ferroelectric rubidium dihydrogen phosphate (Fdd2, No. 43) was studied in DFT (r2SCAN), where its electronic permittivity by r2SCAN equals 2.27. monoclinic LiAlAs2O7 (C2, No. 5) was studied in r2SCAN+rVV10, where its magnetic moment equals 0.00 μB/atom.